DFT results

Crystal	Method	Remark	Result
a-In₀.₁Ge₀.₀₈As₀.₅Se₀.₃₂	r²SCAN with HSE06's shift	a learned potential made the glass; this method failed a lab check: Tauc gap, between like materials	calculated band gap energy by the Tauc method 0.985 eV
a-Ge₀.₃₆Si₀.₂₉Se₀.₂₈S₀.₀₇	r²SCAN+rVV10	a learned potential made the glass	mass density 3.959 g/cm³; Young's modulus (Y) 51.4 GPa; average coordination number Z 3.29; bond length averaged over all bonds 2.389 Å; formation energy E_f -0.0839 eV atom⁻¹
a-As₀.₃₂Se₀.₆₈	r2SCAN	a learned potential made the glass	static dielectric constant 10.9
a-Hf₀.₄₅Ba₀.₂₂Ti₀.₂Zr₀.₁₃O₁.₇₈	r2SCAN	a learned potential made the glass	static dielectric constant 19.8
amorphous Hf76Mg24 oxide	r²SCAN+rVV10	a learned potential made the glass	mass density 8.373 g/cm³; Young's modulus (Y) 142 GPa; mean number of nearest neighbours around a cation 6.00; bond length averaged over all bonds 2.086 Å; formation energy E_f -3.58 eV atom⁻¹
a-Al₀.₇₈Mg₀.₂₂O₁.₃₉	r²SCAN with HSE06's shift	a learned potential made the glass	calculated band gap energy by the Tauc method 5.24 eV; refractive index n at λ = 633 nm 1.664
a-Si₀.₃₈Zr₀.₃₆La₀.₂₆O₁.₈₇	r²SCAN+rVV10	a learned potential made the glass	mass density 4.640 g/cm³; Young's modulus (Y) 93.8 GPa; mean number of nearest neighbours around a cation 5.72; bond length averaged over all bonds 2.135 Å; formation energy E_f -3.45 eV atom⁻¹
amorphous Ni55N39Ti6	r2SCAN	a learned potential made the glass	mass density 6.074 g/cm³; average coordination number Z 7.84; bond length averaged over all bonds 2.282 Å; formation energy E_f 0.00820 eV atom⁻¹
amorphous B53Si41P6 oxide	r²SCAN+rVV10	a learned potential made the glass	mass density 2.055 g/cm³; Young's modulus (Y) 38.4 GPa; mean number of nearest neighbours around a cation 3.48; bond length averaged over all bonds 1.497 Å; formation energy E_f -2.71 eV atom⁻¹
a-Sn₀.₅₂In₀.₃₅Zr₀.₁₃O₁.₈₂₅	r2SCAN	a learned potential made the glass	static dielectric constant 16.2
a-Al₀.₇B₀.₂₅Zr₀.₀₅O₁.₅₂₅	r²SCAN+rVV10	a learned potential made the glass	mass density 3.090 g/cm³; Young's modulus (Y) 140 GPa; mean number of nearest neighbours around a cation 4.36; bond length averaged over all bonds 1.763 Å; formation energy E_f -3.08 eV atom⁻¹
a-La₀.₃₅Ti₀.₃₅Nb₀.₃O₁.₉₇₅	r²SCAN+rVV10	a learned potential made the glass	mass density 5.161 g/cm³; Young's modulus (Y) 94.6 GPa; mean number of nearest neighbours around a cation 6.38; bond length averaged over all bonds 2.205 Å; formation energy E_f -3.38 eV atom⁻¹